{"formula": "CH2-bridged Si dimer with Br on the left atom and F on the right at a strain of +2%", "xc": "Quantum ESPRESSO (PBE, equivalent core)", "shift in 2p binding energy of the Si atom on the right [eV]": 1.09}
{"formula": "Mg2HfZrAs4", "sg": "I-4m2", "xc": "r2SCAN meta-GGA", "volume [Å³ per atom]": 21}
{"formula": "YPd2Sn(110) surface", "sg": "Fm-3m", "xc": "r2SCAN meta-GGA", "work function [eV]": 3.5}
{"formula": "PbSb2F12", "sg": "P-1", "xc": "r²SCAN+rVV10", "ρ_calc [g/cm³]": 5.68, "decomposition energy (negative if stable) [meV atom⁻¹]": -22, "cohesive energy [eV atom⁻¹]": 3.85}